Computed values

orthorhombic BaScAgTe3 (Cmcm) by PET-MAD-S 1.6 (machine-learned potential) => GH 20.91 GPa, VRH Young's modulus 53.49 GPa, frequency of the highest optical mode at Γ in the computed cell 207.8 cm⁻¹, ν (Hill average) 0.279, polycrystalline P-wave velocity 3.360 km/s, transverse sound velocity vt of the polycrystalline aggregate 1.860 km/s
tetragonal NbMo4Pt2Ru (P-4m2) by MACE-MPA-0 (machine-learned potential) => GH 75.78 GPa, VRH Young's modulus 206.1 GPa, elastic tensor component C11 405.5 GPa, elastic tensor component C12 172.9 GPa, elastic tensor component C13 160.2 GPa, elastic tensor component C33 410.1 GPa
tetragonal LaAu2In2 (I4/mmm) by PET-OMat-S (machine-learned potential) => GH 13.01 GPa, VRH Young's modulus 36.91 GPa, elastic tensor component C11 78.54 GPa, elastic tensor component C12 72.24 GPa, elastic tensor component C13 68.35 GPa, elastic tensor component C33 114.4 GPa
orthorhombic InAlS3 (Cmc2_1) by rVV10 => GH 16.55 GPa, VRH Young's modulus 43.57 GPa, ν (Hill average) 0.317
tetragonal WAg2Cu (I4/mmm) by PET-OMat-S (machine-learned potential) => GH 38.06 GPa, VRH Young's modulus 105.0 GPa, elastic tensor component C11 163.3 GPa, elastic tensor component C12 141.4 GPa, elastic tensor component C13 128.3 GPa, elastic tensor component C33 188.7 GPa
orthorhombic Ca2CoO3 (Immm) by CHGNet 0.3.0 (machine-learned potential) => GH 35.37 GPa, VRH Young's modulus 92.80 GPa, ν (Hill average) 0.312, polycrystalline P-wave velocity 5.669 km/s, transverse sound velocity vt of the polycrystalline aggregate 2.964 km/s, Debye temperature from elastic constants 421.4 K
InB4N5 (I-4m2) by SevenNet-l3i5 (machine-learned potential) => GH 145.7 GPa, VRH Young's modulus 360.0 GPa, elastic tensor component C11 526.4 GPa, elastic tensor component C12 46.47 GPa, elastic tensor component C13 128.8 GPa, elastic tensor component C33 384.6 GPa
tetragonal MoNi2Cu (P4/mmm) by PET-OMat-S (machine-learned potential) => GH 79.48 GPa, VRH Young's modulus 208.9 GPa, elastic tensor component C11 317.1 GPa, elastic tensor component C12 100.9 GPa, elastic tensor component C13 156.5 GPa, elastic tensor component C33 231.1 GPa
monoclinic Al3GaTeSe2S (Pm) by PET-MAD-S 1.6+D3(BJ) (machine-learned potential) => GH 19.85 GPa, VRH Young's modulus 49.29 GPa, frequency of the highest optical mode at Γ in the computed cell 441.7 cm⁻¹, mixing energy relative to Ga4TeSe2S and Al4TeSe2S in the Pm structure -15.85 meV atom⁻¹, ν (Hill average) 0.242
rhombohedral B4PBiSb2 (R3m) by PBEsol => GH 84.21 GPa, VRH Young's modulus 200.5 GPa, elastic tensor component C11 223.8 GPa, elastic tensor component C12 55.47 GPa, elastic tensor component C13 38.02 GPa
monoclinic Pt2CoNiCu2Al4 (Cm) by EAM (force field) => GH 38.13 GPa, VRH Young's modulus 102.7 GPa, frequency of the highest optical mode at Γ in the computed cell 327.1 cm⁻¹, mixing energy relative to PtNiCuAl2 and PtCoCuAl2 in the P3m1 structure -0.039 meV atom⁻¹, ν (Hill average) 0.346, polycrystalline P-wave velocity 4.389 km/s
LiTiRuAs (F-43m) by PET-OMat-S+D3(BJ) (machine-learned potential) => GH 75.28 GPa, VRH Young's modulus 195.6 GPa, elastic tensor component C11 216.2 GPa, elastic tensor component C12 135.1 GPa, elastic tensor component C44 113.8 GPa, ν (Hill average) 0.299